Calculated properties

optPBE-vdW predicts that the Ag12Au2In5 (1 1 0) surface in C2/m, monoclinic (13.3 Å thick) has a work function Φ of 4.44 eV.